Computed values

compound & space group & theory & remark & magnetic moment [Bohr magnetons per atom] \\
\hline
Hf3MoTc2Ge3 & Amm2 & PBEsol & - & 0.00 \\
Lu$_3$In & #194 & r²SCAN & the magnetic order is undecided & 0.00 \\